formula	system	functional	remark	energy of the initial state relative to the neutral site alone and H2 in the gas [eV]
V_O defect in the interface region of a-SiO$_2$ on a-InGaZnO$_4$	3.1 Å into the amorphous InGaZnO4 from interface 2, total charge 0, reaction: the O vacancy + H2 → 2 H on its cations	r2SCAN	one path at one site in one model; an end point may not be fully relaxed; the path dips below its start; the reactants have a lower arrangement; not checked against measurements	1.16